Q: What does rVV10 give for orthorhombic sodium tellurite in Pma2, #28?
A: The mass per unit volume is 3.810 g/cc, the ⟨dNN⟩ is 2.049 Å, the cell parameter a is 10.64 Å, the length of lattice vector b is 4.844 Å, the c-axis length is 3.746 Å and the mean radius of the first coordination shell around the sodium site is 2.276 Å.